Calculated properties

[r²SCAN+rVV10] F2 adsorbed on a β-Si3N4(0001) surface terminated with 6.0 OH nm⁻² and 6.0 NH nm⁻², coverage 0.67 per nm², intact (remark: the surface is metastable, as it has a lower form; at best metastable, as a reacted form is lower in r2SCAN+rVV10): minimum nonbonded F(ads)···O(surf) distance = 2.42 angstrom, maximum change in F–F bond length upon adsorption = 0.025 angstrom